Computed values

| Compound | Space group | Method | Result |
|---|---|---|---|
| VCr3Se5S | P1 | r²SCAN | net spin moment 1.1 μ_B/atom |
| Ta3In | P4/mmm | HSE | DOS near EF (about ±0.2 eV) 0.425 states/eV per atom; Fermi-surface average of vF 4.366 10⁵ m/s |